[r²SCAN+rVV10] cyclopentadienyl tris(dimethylamido)zirconium on clean Ru(0001), molecular adsorbate, areal density 0.99 nm⁻² (remark: partly dissociated, with a bond stretched by over 18%): molecular deformation energy on adsorption = 4.36 eV, interaction energy (E_int) of the distorted fragments, adsorbate and surface = -8.79 eV